Calculated properties

compound  space group  system  method  remark  result
hexagonal ordered Hf₂Sc₀.₅Ga₀.₅N  P6̄m2  +1% [11̄00] uniaxial strain  r2SCAN meta-GGA  -  mean atomic volume 16.5 Å^3/atom
monoclinic MnAu₈Cu₂  C2/m  -1.5% (100) biaxial strain  r2SCAN meta-GGA  -  net spin moment 0.40 μ_B/atom
tetragonal Au₃Ni₅  I4̄m2  spin-polarized, FM  r2SCAN meta-GGA  -  mean atomic volume 13.2 Å^3/atom
rhombohedral LaInS₂  R3̄m  -1.5% (0001) biaxial strain  TASK  -  computed smallest valence-to-conduction band gap at the same k-point 3.027 eV
CdSnBi2  Pmmn  -  GGA-PBEsol  -  density of states N(E) averaged over approximately EF ± 0.2 eV 0.489 states/eV per atom
orthorhombic Ba₄TeSI₂  Imma  -  HSE06 hybrid DFT  doubtful: it includes the strain energy of another functional's geometry  E − E(P2/m ordering) 4.524 meV atom⁻¹
rhombohedral Cd₅Pb₂Se₇  R3m  -  PET-MAD-S 1.6 (machine-learned potential)  -  minimum optical phonon frequency ω_min at the Γ point (imaginary modes negative) -27.10 cm⁻¹
orthorhombic Mn₃Al₂B₂  Cmmm  AFM, alternating (100) planes  GGA-PBEsol  -  ρ 5.805 g/cm3; mean distance to the closest neighbouring atom 2.108 Å